Computed values

G0W0+BSE run on Al2O3 (C2/m), on the lattice of Ga2O3 finished: n_BSE(589 nm) = 1.728; vs observed: unstrained Al2O3 (sapphire, R-3c): refractive index = 1.76 (birefringent)
HSE06+BSE run on ZrO2 (P42/nmc) finished: n_BSE(589 nm) = 2.362; vs observed: ZrO2 (tetragonal, P42/nmc): refractive index = 2.05 (film, visible region, approximate)
HSE06+BSE run on rhombohedral LaGaO3, ε_[0001] = -1%, uniaxial finished: n_BSE(589 nm) = 2.181
G0W0+BSE run on orthorhombic CaGeO3 perovskite finished: n_BSE(589 nm) = 1.956
HSE06+BSE run on HfGeO4 (Cmmm), P = 5 GPa finished: n_BSE(589 nm) = 2.077
HSE06+BSE run on high-pressure clinoenstatite (MgSiO3) (C2/c), -2.25% biaxial strain in the (001) plane, other dimensions held finished: n_BSE(589 nm) = 1.721; vs observed: unstrained MgSiO3 (clinoenstatite): refractive index = 1.66 (at 589 nm, single value)
HSE06+BSE run on SrClBr (P4/nmm) finished: n_BSE(589 nm) = 1.939
G0W0+BSE run on BaGeAs2O8 (C2/m), -3% (001) biaxial strain finished: n_BSE(589 nm) = 1.811
HSE06+BSE run on MgTe (F-43m) finished: n_BSE(589 nm) = 2.770
HSE06+BSE run on scandium lutetium aluminum oxide ScLu2AlO6 (C2/m) finished: n_BSE(589 nm) = 2.075
HSE06+BSE run on ordered Ga0.25Al0.75N (Pmn21) finished: n_BSE(589 nm) = 2.259
HSE06+BSE run on ScY2AlO6 (C2/m), on the lattice of ScIn2AlO6 finished: n_BSE(589 nm) = 2.072
G0W0+BSE run on c-BP finished: n_BSE(589 nm) = 3.215; vs observed: refractive index = 3 (at 632.8 nm, 298 K, Brewster angle)
HSE06+BSE run on beryllium zinc selenide BeZn3Se4 (P-43m) finished: n_BSE(589 nm) = 2.779
HSE06+BSE run on calcium tin oxide Ca2Sn3O8 (C2/m) finished: n_BSE(589 nm) = 1.945
HSE06+BSE run on aluminum nitride AlN (R3m), ε_[0001] = -1.6%, uniaxial finished: n_BSE(589 nm) = 2.165; vs observed: unstrained AlN (P63mc): refractive index = 2.15 (infrared)
HSE06+BSE run on Lu2BiSbO6 (R3), +1% (0001) biaxial strain, out-of-plane dimension fixed finished: n_BSE(589 nm) = 2.356
HSE06+BSE run on LiHSe (Cc) finished: n_BSE(589 nm) = 2.083
HSE06+BSE run on alpha-Li2O finished: n_BSE(589 nm) = 1.786; vs observed: refractive index = 1.644 (cubic, at 589 nm, 298 K)
HSE06+BSE run on MgY2GeO6 (R-3) finished: n_BSE(589 nm) = 2.042
HSE06+BSE run on ordered Al0.5Ga0.5N (P4/nmm), SL with (m, n) = (4, 4) finished: n_BSE(589 nm) = 2.419
HSE06+BSE run on GeC (P42/mnm) finished: n_BSE(589 nm) = 2.829
HSE06+BSE run on rhombohedral Al4C3 (R-3m), +0.75% (11-20) biaxial strain finished: n_BSE(589 nm) = 2.889; vs observed: unstrained Al4C3 (hexagonal, R-3m): refractive index = 2.7 (at 589 nm)
G0W0+BSE run on CaZnTeO5 (C2/c) finished: n_BSE(589 nm) = 1.822
HSE06+BSE run on magnesium indium gallium oxide MgInGaO4 (R3m) finished: n_BSE(589 nm) = 1.980
HSE06+BSE run on MgCdAl4O8 (F-43m) finished: n_BSE(589 nm) = 1.864
HSE06+BSE run on Li4S3OH4 (Pm) finished: n_BSE(589 nm) = 1.997
HSE06+BSE run on BaSrAl2Ga2O8 (P-3), +1% (0001) biaxial strain, out-of-plane dimension fixed finished: n_BSE(589 nm) = 1.855
HSE06+BSE run on K2MgBr2I2 (I4/mmm) finished: n_BSE(589 nm) = 2.008
HSE06+BSE run on aluminum gallium nitride AlGa2N3 (Imm2) finished: n_BSE(589 nm) = 2.304
HSE06+BSE run on calcium indium oxide CaIn2O4 (Cmcm) finished: n_BSE(589 nm) = 2.167
HSE06+BSE run on magnesium oxide MgO (P63mc), using the ZnO cell parameters finished: n_BSE(589 nm) = 1.790; vs observed: unstrained MgO (Fm-3m): refractive index = 1.74 (at 589 nm)